Calculated properties

| Compound | Case | Method | Remark | Result |
|---|---|---|---|---|
| Pca2_1 ZrO2 (011) slab in vacuum (6 cation layers) | uncapped clean surfaces, c-axis polar | r²SCAN+rVV10 | the same calculation in HSE06 missed its lab check; it may have no barrier to the lower form; only metastable; the k-mesh can miss a band edge | ionisation energy (from the bulk band edge, polarization's positive face) 5.95 eV; ionisation energy (from the bulk band edge, polarization's negative face) 7.02 eV |
| free-standing (210) slab of antipolar orthorhombic (Pbca) Hf0.5Zr0.5O2 with 8 cation layers | 6 H2O adsorbed on each side of the slab per 73 Å² cell, Hf and Zr on alternating planes, indexed to a 10.0 × 5.2 × 5.1 Å bulk cell | r²SCAN+rVV10 | not checked against measurements; sensitive to the arrangement of H; the k-mesh can miss a band edge | ionisation energy (face with the higher vacuum level) 6.41 eV; ionisation energy (face with the lower vacuum level) 6.26 eV; electron affinity (face with the higher vacuum level) 1.84 eV; electron affinity (face with the lower vacuum level) 1.69 eV; calculated band gap (counting any surface states) 4.57 eV |
| a free-standing (010) film of 6 cation layers cut from antipolar orthorhombic (Pbca) HfO2 | indexed on a 10.0 × 5.2 × 5.0 Å cell, with 2 HF taken up on each face per 50 Å² cell | r²SCAN+rVV10 | not checked against measurements; sensitive to the arrangement of H; the k-mesh can miss a band edge | ionisation energy (mean of both faces) 7.70 eV; electron affinity (mean of both faces) 2.91 eV; calculated band gap (counting any surface states) 4.79 eV |